formula; system; method; remark; transition-state energy referenced to the vapor-phase reactant [eV]
reaction Ru(cymene)(chd)* → Ru(cymene)* + chd* on Ru(10-15) precovered with 5.9 CO per nm²; 1.69 nm² cell, chd: 1,3-cyclohexadiene, cymene: p-cymene; RPBE//rev-vdW-DF2; any barrier to entering the layer is left out; 1.67
the reaction Ir(MeCp)(chd)* → Ir(chd)* + (MeCp)* on Ir(111) precovered with 7.4 O per nm²; 1.61 nm² cell, chd: 1,3-cyclohexadiene; RPBE//rev-vdW-DF2; "the path may rise further; any barrier to entering the layer is left out; only an estimate, as no saddle converged"; 1.78